Simulation summary

With r²SCAN-D4//ωB97X-D3(BJ), we obtain for gaseous OsBr4 (name: osmium tetrabromide) (remark: not checked against measurements; a ground state's spin is unsure) a vertical ionisation energy (VIE) of 8.37 eV, an IE_ad of 8.37 eV, an E(neutral) − E(anion) with both at the neutral equilibrium geometry of 2.35 eV and an electron affinity (adiabatic) of 3.40 eV.

Calculations on a Zn atom (bonded to 3 O; 2.62 Å from the defect) at interstitial H (charge -1; as a hydroxyl; nearest metals Zn at 2.6 Å, In at 2.6 Å, In at 2.7 Å, Ga at 2.8 Å and Ga at 3.1 Å) in amorphous 4:2:3 indium-gallium-zinc oxide with DFT-r2SCAN (remark: such values missed their lab check; a learned potential made the glass; it may ionize in a larger cell; metals trap two of the electrons, and in HSE06 such forms are almost never as stable as charge +1) yield a ⁶⁷Zn quadrupole coupling constant (C_Q) of 23.2 MHz and a quadrupolar asymmetry of 0.59.

With HSE06 + Boltzmann transport with a constant mean free path, we obtain for ScOsB2 (Pnma) (r²SCAN geometry, b < a < c setting) (remark: the same calculation in r2SCAN missed its lab check) a normal Hall coefficient at 295 K (low field along a, negative for n-type conduction) of -20.7 ×10⁻¹⁰ m³/C, a low-field Hall coefficient R_0 for H ∥ b at T = 295 K of 11.5 ×10⁻¹⁰ m³/C, a 295 K low-field ordinary Hall coefficient (B along c, electrons negative, holes positive) of 8.70 ×10⁻¹⁰ m³/C and an ordinary ⟨R_H⟩ (295 K, B → 0, orientation average) of -0.170 ×10⁻¹⁰ m³/C.

Calculations on interstitial C at the extrinsic stacking fault on (111) in Cu (Fm-3m) with DFT-r2SCAN (remark: not checked against measurements) yield a ΔE_seg, most favourable site in the fault, negative values favouring segregation of -0.127 eV and a segregation energy at the lowest-energy site near the fault (negative = bound) of -0.129 eV.

With PBEsol ΔSCF on r²SCAN+rVV10 geometries, we obtain for a C atom (bonded to 3 H and Si; one of 2 alike) of intact adsorbed SiMe2(NMe2)2 on hydroxylated m-ZrO2(-111) at a bridging OH coverage of 4.5 nm⁻² (adsorption density 0.75 nm⁻²) (remark: not checked against measurements; a bond of the surface opens) a C 1s binding energy shift relative to C bonded to 3 H and one Si in gas-phase SiMe2(NMe2)2 of -0.04 eV.

Calculations on bis(ethylcyclopentadienyl)ruthenium adsorbed on a full inhibitor layer of pyridine (bound by pyridine → C5H4N* + ½ H2; 4.5 per nm²), less one molecule per cell, on pristine TiN(100) (A = 1.78 nm² per cell) with rev-vdW-DF2//r²SCAN+rVV10 (remark: not checked against measurements; its electronic state is in doubt) yield a molecular ΔE_ads (negative for binding) of -0.57 eV.

With r²SCAN+rVV10 on rescaled rev-vdW-DF2 geometries, we obtain for outward diffusion of N at the Al-terminated θ-CuAl2(001) surface (1.4 N atoms/nm², from its most stable site up to 2.15 Å deep to that on the surface) (remark: not checked against measurements) an overall activation barrier E_a (not ZPE-corrected) of 0.73 eV.

With DFT-HSE06, we obtain for a vacant O site in rutile SnO2 (charge +1, spin 1/2, about C2v symmetry, nucleus: Sn with 5 O at 2.01 to 2.06 Å, with the most spin, mean of 2 alike) an atomic spin population (Voronoi partitioning) of 0.172 electrons, a s contribution to the site's PAW-sphere spin magnetisation of 0.058 electrons, a net p-electron spin within the atom's projector augmented-wave sphere of 0.029 electrons, a d-projected spin magnetization within the atom's PAW sphere of 0.014 electrons and a f-projected spin magnetization within the atom's PAW sphere of 0.002 electrons.

Calculations on Lu3Ir (Pnma) (r²SCAN meta-GGA geometry, axes labelled b, a, c from longest to shortest) with DFT-r2SCAN yield an average Fermi velocity of 2.87 ×10⁵ m/s.

Calculations on a free-standing (101) film of 6 cation layers cut from tetragonal (P42/nmc) ZrO2 (indexed on a 3.6 × 3.6 × 5.2 Å cell, 1×2 cell, bare, doped with 2 Y for Zr and 1 O vacancy per 91 Å² cell, dopants in the second cation layer) with one-shot HSE06 on r²SCAN+rVV10 orbitals and geometries (remark: not checked against measurements; the k-mesh can miss a band edge) yield a dopant-side surface ionization potential of 7.52 eV, an ionisation energy of the far face of 8.07 eV, an electron affinity of the surface near the dopants of 1.90 eV, a surface electron affinity on the side of the slab furthest from the dopant atoms of 2.44 eV and a calculated bandgap energy (counting any surface states) of 5.6 eV.

With HSE06 on r²SCAN geometries, we obtain for substitutional B on the Si site at the (4,2) single Shockley stacking fault on the (0001) plane in SiC (P6_3mc) (6H polytype, Zhdanov symbol read towards the Si-terminated face, charge state q = -1) (remark: not checked against measurements) a dopant segregation energy at the site closest to the fault plane, taken from the side of the polar fault with the lower dopant energy, negative values meaning segregation is favored of -0.017 eV and a dopant segregation energy at the most favorable site near the fault, taken from the side of the polar fault with the lower dopant energy, negative values meaning segregation is favored of -0.043 eV.

With rev-vdW-DF2 on r²SCAN+rVV10 geometries, we obtain for the reaction Al-O + NH3 → Al-NH2 + H-O of one molecule with one Al-O bond in a-HfAl2O5 (single typical site: bond length 1.82 Å, Al under attack with 5 O neighbors, departing O with 3 Al neighbors and angles to the bond of 98° and 132°) (remark: barely checked against measurements; a learned potential made the glass; other bonds change too; probably about 0.2 eV too low, to judge by coupled cluster on molecules; the search is unsure in glasses with a metal; includes the molecule's move from another atom, where it may react more easily; the attacked bond doesn't fully break) an E_act with respect to the molecule's most favorable state next to the bond of 1.50 eV.